W<sub>8</sub>Ru<sub>6</sub>CoNi in Cmmm by GGA-PBEsol => density of states within about 0.4 eV of the Fermi level 0.815 states/eV per atom, energy of mixing from W4Ru3Co and W4Ru3Ni in the I4/mmm structure 0.376 meV/atom
ordered Mg<sub>0.125</sub>Zn<sub>0.875</sub>S<sub>0.625</sub>Se<sub>0.375</sub> in Cm, neutral Zn monovacancy (V<sub>Zn</sub>) (site 1 of 7), supercell of 32 atoms by HSE => calculated gap between filled and empty levels 0.000 eV, largest spin moment on one atom 0.346 μB
Mn4Ga4Al3In in Imm2 by r²SCAN (remark: doubtful) => shear modulus (Hill average) 57.12 GPa, Young's modulus (Hill average) 139.3 GPa, highest zone-centre vibration of the computed cell 366.0 cm⁻¹, energy of mixing from MnGaAl and MnGaIn in the Amm2 structure 20.56 meV/atom, Poisson's ratio (Hill average) 0.220, longitudinal speed of sound in a polycrystal 5.301 km/s
Zr<sub>3</sub>Fe in P4/mmm, (110) slab, 9.0 Å thick layer by MS-B86bl (remark: doubtful) => net moment 0.13 μB/atom
V<sub>4</sub>GaGeC<sub>2</sub> in P-6m2, (11-20) slab, 4.4 Å thick layer by PET-MAD-S 1.6 (machine-learned potential) => surface energy 2.58 J/m2
Ni<sub>2</sub>SnO<sub>4</sub> in Fd-3m by r²SCAN => largest spin moment on one atom 1.656 μB, Poisson's ratio (Hill average) 0.359, longitudinal speed of sound in a polycrystal 6.439 km/s, transverse speed of sound in a polycrystal 3.022 km/s, elastic Debye temperature 454.0 K
KLaSiS<sub>4</sub> in P2<sub>1</sub>, Sr dopant on a K site (Sr<sub>K</sub>), on 1 of 4 sublattice sites by HSE (remark: doubtful) => net spin moment of the cell 0.500 μB, largest spin moment on one atom 0.093 μB
Sc<sub>3</sub>GeS<sub>2</sub> in P-3m1 by r²SCAN => density of states within about 0.2 eV of the Fermi level 0.350 states/eV per atom
Bi3Se4 in R-3m, sheet, 1 layer by PET-OMat-S (machine-learned potential) (remark: doubtful: it includes the strain energy of another functional's geometry) => energy of formation -0.30 eV/atom
Cu<sub>7</sub>P in Fm-3m, neutral antisite P on the Cu sublattice (P<sub>Cu</sub>) (next to 10 Cu and 2 P), Cu-rich limit, 32-atom supercell by HSE (remark: doubtful: it includes the strain energy of another functional's geometry) => defect formation energy 0.70 eV
SnZrO<sub>3</sub> in R-3 by r²SCAN (remark: doubtful: it includes the strain energy of another functional's geometry) => energy of formation -2.67 eV/atom
Ta<sub>2</sub>Ni<sub>3</sub>Rh in Amm2 by r²SCAN => density of states within about 0.4 eV of the Fermi level 0.515 states/eV per atom